Calculated properties

crystal & case & method & remark & absolute Γ-point VBM position (referenced to the vacuum above) [eV] & layer 1 contribution to the VBM (layers counted from the bottom) [%] & layer 2 contribution to the VBM (layers counted from the bottom) [%] & layer 3 contribution to the VBM (layers counted from the bottom) [%] & layer 4 contribution to the VBM (layers counted from the bottom) [%] & layer 5 contribution to the VBM (layers counted from the bottom) [%] \\
\hline
5-layer stack of MoS2 in AbA BcB CbC BaB AbA stacking & site order: bottom to top, uppercase = anion & rev-vdW-DF2 with spin-orbit coupling & not checked against measurements & -5.573 & 2 & 14 & 34 & 40 & 10 \\
5-layer stack of WSe2 in AbA CaC AbA BaB AbA stacking & site order: bottom to top, uppercase = anion & r2SCAN+rVV10 & not checked against measurements & -5.078 & 4 & 19 & 38 & 32 & 7 \\